Calculated properties

the ligand exchange [VOF(OH)(H₂O)₃]⁺ + HF → [VOF₂(H₂O)₃]⁺ + H₂O in water was studied in ωB97M-V/SMD//B3LYP-D4 with 12 explicit outer waters plus a DLPNO-CCSD(T) correction found without them (remark: not checked against measurements, and ωB97M-V/SMD's mean absolute error on binding constants is 1.8 log units), where its common logarithm of the reaction equilibrium constant at 25 °C equals 1.0.

Within rev-vdW-DF2//r²SCAN+rVV10, tetrakis(dimethylamido)hafnium adsorbed on a-InGaZnO₄ slab with 6.9 surface OH per nm² (cell footprint 1.16 nm²) (remark: not checked against measurements; a lower, reacted state exists; one patch of a glass that a learned potential made; the slab has a lower form) is found to have a molecular E_ads, negative for exothermic adsorption of -2.37 eV.

Within transition-state theory on rev-vdW-DF2//r²SCAN+rVV10 (no better than guessing on published processes), the initial uptake of tetrakis(ethylmethylamido)hafnium with no inhibitor on bare TiN(100) versus amorphous SiO₂ with 4.1 OH per nm² (P_prec = 10 Pa) (remark: this method missed its lab check on sticking probabilities; first steps on ideal surfaces, not a film's selectivity; one patch of a glass that a learned potential made; the slab has a lower form; this approach missed its lab check on selectivity; uptake on SiO2 may be too high; uptake on TiN(100) may be too high) is found to have a log₁₀ of the uptake selectivity ratio, TiN(100) over SiO₂, at 150 °C of 0.0, a log₁₀ of the uptake selectivity ratio, TiN(100) over SiO₂, at 250 °C of -0.4 and a log₁₀ of the uptake selectivity ratio, TiN(100) over SiO₂, at 350 °C of -2.0.

A Ga atom (bonded to 5 O; 3.62 Å from the defect) at an O vacancy (charge +2; the missing O was bonded to 1 In and 3 Zn; nearest metals Zn at 2.2 Å, In at 2.4 Å, Zn at 2.8 Å, Ga at 3.0 Å and Zn at 3.0 Å) in amorphous indium gallium zinc oxide with an atomic ratio of In:Ga:Zn = 1:3:6 was studied in r2SCAN (remark: such values missed their lab check; a learned potential made the glass), where its NQCC C_Q for Ga-71 equals -20.1 MHz and its asymmetry parameter of the nuclear quadrupole interaction equals 0.63.

An O atom (bonded to H and O; donating an H bond to O) of intact adsorbed H2O2 on hydroxylated (1̄11) surface of monoclinic HfO₂ with 2.3 terminal and 2.3 bridging OH groups per nm² (0.76 nm⁻² coverage) was studied in r²SCAN on r²SCAN+rVV10 geometries (remark: less sure, as electrons probably drifted into a level that the hole pulls down), where its net Bader charge of the core-ionized oxygen atom, core-hole charge included equals -0.38 e and its adsorbate's uptake of Bader electrons in response to core ionisation (overstates the charge transfer) equals 0.32.

Within HSE06-D3(BJ)//r²SCAN+rVV10, the reaction Si3H8(g) → Si2H5* + SiH3* (dissociative adsorption) at the two atoms of one dimer (bare Si and bare Si) on silicon (001)-2x1 passivated with chlorine except at the sites involved (calculated in a cell of 2.36 square nanometers) (remark: its k-points omit Γ, so the gap may be too wide) is found to have a calculated gap between the highest occupied and lowest unoccupied levels of the unreacted thin slab (surface states included) of 1.56 eV, a vacuum-aligned highest occupied eigenvalue of the initial slab of -6.31 eV, a lowest unoccupied eigenvalue of the slab prior to the step (E_vac = 0) of -4.75 eV, a calculated thin-slab Eg at the TS including surface states of 1.65 eV and a calculated gap between the highest occupied and lowest unoccupied levels of the thin slab bearing the adsorbed products (surface states included) of 2.29 eV.

the gas-phase reaction ZrCp2Cl2 + H2O → ZrCpCl2(OH) + CpH was studied in ωB97M(2)//PBE0-D3(BJ) (remark: not checked against measurements), where its ΔH(298 K) of reaction equals 36.9 kJ/mol.

Within r²SCAN-D4//ωB97X-D3(BJ), the ion-pair process e⁻ + RuCl₂(CO)₂ → [RuCl₂(CO)]⁻ + [CO]⁺ + e⁻ (gas phase) (remark: not checked against measurements) is found to have a 0 K thermochemical threshold energy of 12.61 eV.

An O atom (bonded to 2 In and 1 Ga; 3.06 Å from the defect) at interstitial H (charge -1; as H on metal; nearest metals In at 1.9 Å, In at 2.0 Å, In at 2.4 Å, Ga at 2.7 Å and Ga at 3.2 Å) in amorphous In-Ga-O with In:Ga = 2:1 was studied in HSE06 on r²SCAN geometries (remark: such values missed their lab check; a learned potential made the glass; usually not the lowest form at this charge), where its ¹⁷O quadrupole coupling C_Q (eQV_zz/h) equals 5.34 MHz.

Within optB88-vdW on rev-vdW-DF2 geometries, an ordered monolayer of C6H6O (R-OH → RO* + ½ H2, R = phenyl) on bare Cu(111) surface (molecular coverage 3.64 nm⁻², 1 per periodic cell) (remark: this kind of calculation missed its lab check; such changes were mostly too negative; noisy by about 0.05 eV) is found to have a work function shift relative to the uncoated surface of -0.52 eV.

gaseous ZrOCl (name: chlorooxozirconium) was studied in ωB97M-V//ωB97X-D3(BJ), where its contribution of zirconium 5s atomic orbitals to the molecular orbital that loses an electron on vertical ionization equals 49 %, its contribution of zirconium 4d atomic orbitals to the molecular orbital that loses an electron on vertical ionization equals 42 %, its proportion of the orbital vacated on vertical ionisation lying outside the occupied shells of the free atoms equals 7 % and its hole-orbital RMS radius (vertical ionisation) equals 1.8 angstrom.

Within transition-state theory with Eckart tunneling on PW6B95-D3(BJ)//ωB97X-D3(BJ), the gas-phase ligand exchange Pt(CH3)3Cp + SiH2Cl2 → Pt(CH3)2CpCl + SiH2ClCH3 (remark: not checked against measurements; part of the path wasn't followed, so the barrier may be higher) is found to have a log10 of the high-pressure-limit rate constant (cm³ molecule⁻¹ s⁻¹) at 100 °C of -39.1, a log10 of the high-pressure-limit rate constant (cm³ molecule⁻¹ s⁻¹) at 200 °C of -34.2, a log10 of the high-pressure-limit rate constant (cm³ molecule⁻¹ s⁻¹) at 300 °C of -31.0 and a log10 of the high-pressure-limit rate constant (cm³ molecule⁻¹ s⁻¹) at 400 °C of -28.7.

Within B2GP-PLYP-D3(BJ)//ωB97X-D3(BJ), the gas-phase dissociative ionization e⁻ + Sn(iPr)(NMe2)3 → Sn(iPr)(NMe2)2 + NMe2⁺ + 2 e⁻ (remark: not checked against measurements; a ground state's spin is unsure; the ion is taken intact, though it has a lower isomer) is found to have a 0 K thermochemical threshold energy of 11.34 eV.

silver replacing one host atom in the outermost plane of the tungsten (110) surface was studied in r²SCAN+rVV10 on rescaled rev-vdW-DF2 geometries (remark: the same calculation in rev-vdW-DF2 missed its lab check on pure metals), where its Ag_W defect formation energy with chemical potentials from solid Ag and solid W equals 0.68 eV and its segregation energy relative to the equivalent site 4.4 Å below the surface (negative if this site is favored) equals -1.95 eV.

N migration by the interstitial mechanism in β-Ga2O3 [C2/m] (path: the lowest for long-range travel along one line, charge +3) was studied in PBEsol (remark: not checked against measurements), where its migration energy ΔEm equals 0.61 eV.

An O atom (bonded to 3 In and 1 Zn; to 3 In without the defect; 3.58 Å from the defect) at an O vacancy (charge 0; the missing O was bonded to 3 In and 1 Ga; nearest metals In at 1.5 Å, In at 1.9 Å, Ga at 2.4 Å, In at 2.8 Å and Zn at 3.2 Å) in amorphous indium gallium zinc oxide with an atomic ratio of In:Ga:Zn = 2:1:1 was studied in HSE06 on r²SCAN geometries (remark: such values missed their lab check; a learned potential made the glass; includes a lasting rearrangement of the glass), where its ¹⁷O quadrupole coupling C_Q (eQV_zz/h) equals 3.18 MHz.

the H + Os system (two neutral atoms in free space) (zero of energy at infinitely separated atoms, lowest electronic state obtained) was studied in scalar-relativistic LDA (remark: not checked against measurements), where its interatomic potential at 0.3 Å equals 508.2 eV, its interatomic potential at 0.35 Å equals 349.3 eV and its interatomic potential at 0.4 Å equals 247.5 eV.

One H2 molecule in non-crystalline GeS₂ (diffusion bottleneck in a single cell, its center 2.27 Å from the closest atom of the guest-free glass, closest contact d(H–S) = 2.56 Å) was studied in r²SCAN on r²SCAN+rVV10 geometries (remark: not checked against measurements; a learned potential made the glass; the top is approximate, as no saddle converged), where its Ea for permeation (highest transition state on the easiest route through the glass vs. the free gas) equals 0.39 eV and its diffusion activation energy ED (maximum along the most favourable pathway through the glass, measured from the most stable site) equals 0.43 eV.

gaseous BiH2 (name: bismuth dihydride) was studied in ωB97X-D3(BJ), where its Bi–H distance (center to ligand) equals 1.779 angstrom and its θ(H–Bi–H) equals 90 degrees.

The ruthenium interstitial in lead zirconium titanium oxide (Pb₂ZrTiO₆) [R3m] was studied in DD-RSH-CAM (remark: a lower state may be missing; this method missed its lab check on levels), where its emission linewidth at 300 K for hole capture by the +1 charge state equals 0.49 eV.

the formation of [Ge(C₂O₄)(OH)₄]²⁻(aq) and H⁺(aq) from [Ge(C₂O₄)(OH)₃(H₂O)]⁻(aq) (ligand, in any protonation state: oxalate) was studied in LC-ωPBE-D3(BJ)/SMD//B3LYP-D4 with no outer waters and a literature proton hydration energy (remark: the same calculation in ωB97M-V/SMD missed its lab check; the method's mean absolute error on like measurements is 4.1 log units), where its −log Ka at 25 °C equals 8.1.

Mg on Hf's site in HfZrO4 [P21] (an ordered alloy) was studied in r²SCAN with HSE06 band edges, where its zero-phonon line energy E_ZPL for capture of an electron by the defect with charge 0 equals 4.31 eV, its lattice relaxation energy for electron capture by the 0 charge state equals 3.60 eV, its average vibrational quantum for electron capture by a centre of charge 0 equals 58 meV, its lower-bound Huang-Rhys factor for capture of an electron by the defect with charge 0 equals 61.8 and its classical NMP barrier (e⁻ capture, initial charge state 0) equals 0.04 eV.

Within r²SCAN+rVV10, Zr(NMe2)4 adsorbed on fluorinated wurtzite ZnO(10-10), with 11.9 F per nm² (intact molecule, surface coverage 0.50 nm^-2) (remark: the surface is metastable, as it has a lower form; a bond of the surface opens) is found to have a shortest adsorbate–surface Zr–F distance of 2.20 angstrom, a shortest adsorbate–surface N–Zn distance of 1.93 angstrom, a largest Zr-N bond length change, adsorbed minus free molecule of 0.246 angstrom, a largest C-N bond length change, adsorbed minus free molecule of 0.035 angstrom and a largest C-H bond length change, adsorbed minus free molecule of 0.012 angstrom.

Pca21-phase Hf₀.₅Zr₀.₅O₂ with tin on 6.25% of its cation sites and charge-uncompensated vacancies on 1.56% of its O sites (no applied stress, one SQS realization with cell contents Hf₁₅Zr₁₅Sn₂O₆₃) was studied in r²SCAN+rVV10, where its CN_eff(Sn) equals 6.0, its average bond length of Sn equals 2.203 angstrom, its CN_eff(Hf) equals 6.7, its average bond length of Hf equals 2.128 angstrom, its CN_eff(Zr) equals 6.7 and its average bond length of Zr equals 2.143 angstrom.